* monoclinic Mn6Fe3Co2Ni [Cm, #8]: MACE-MPA-0 (machine-learned potential) GH 102.3 GPa, polycrystalline Young's modulus (Hill) 258.7 GPa, frequency of the highest optical mode at Γ in the computed cell 244.5 cm⁻¹, energy of mixing ΔE_mix (reference states: Mn2FeNi and Mn2FeCo, both in space group Cm) -0.829 meV/atom, Poisson's ratio (Voigt–Reuss–Hill average) 0.265, isotropic aggregate VP 6.039 km/s
* monoclinic Ba6Sr2Mg [Cm, #8]: PET-MAD-S 1.6 (machine-learned potential) GH 5.22 GPa, polycrystalline Young's modulus (Hill) 13.19 GPa, frequency of the highest optical mode at Γ in the computed cell 116.9 cm⁻¹, energy of mixing ΔE_mix (reference states: Ba8Mg and Sr8Mg, both in space group I4/mmm) 2.199 meV/atom, Poisson's ratio (Voigt–Reuss–Hill average) 0.263, isotropic aggregate VP 2.195 km/s
* orthorhombic MgLaRhSi2 [F222, #22]: MACE-MPA-0 (machine-learned potential) GH 55.05 GPa, polycrystalline Young's modulus (Hill) 140.5 GPa, C11 149.4 GPa, C12 72.99 GPa, C13 81.11 GPa, C33 179.2 GPa
* hexagonal BaAlGa3O7 [P63, #173]: MACE-MPA-0 (machine-learned potential) GH 66.56 GPa, polycrystalline Young's modulus (Hill) 170.8 GPa, frequency of the highest optical mode at Γ in the computed cell 728.6 cm⁻¹, energy of mixing ΔE_mix (reference states: BaGa4O7 and BaAl4O7, both in space group P63/m) -5.575 meV/atom, Poisson's ratio (Voigt–Reuss–Hill average) 0.283, isotropic aggregate VP 6.505 km/s
* hexagonal Zr2AgZn6 [P6/mmm, #191]: SevenNet-0 (machine-learned potential) GH 22.55 GPa, polycrystalline Young's modulus (Hill) 62.48 GPa, C11 133.0 GPa, C12 80.15 GPa, C13 76.54 GPa, C33 98.94 GPa
* trigonal Pb2SnSTe2 [P-3m1, #164]: SevenNet-l3i5 (machine-learned potential) GH 20.90 GPa, polycrystalline Young's modulus (Hill) 53.64 GPa, C11 66.87 GPa, C12 24.16 GPa, C13 32.57 GPa, C33 59.20 GPa
* orthorhombic Fe6CoPd5 [Immm, #71]: PET-OMat-S (machine-learned potential) GH 68.96 GPa, polycrystalline Young's modulus (Hill) 178.6 GPa, Poisson's ratio (Voigt–Reuss–Hill average) 0.295, isotropic aggregate VP 4.980 km/s, S-wave velocity of the polycrystalline material 2.686 km/s, ΘD (elastic) 375.7 K
* tetragonal Y4BiTe3 [I4/mmm, #139]: MACE-MPA-0 (machine-learned potential) GH 23.76 GPa, polycrystalline Young's modulus (Hill) 62.44 GPa, C11 137.4 GPa, C12 15.10 GPa, C13 15.81 GPa, C33 135.7 GPa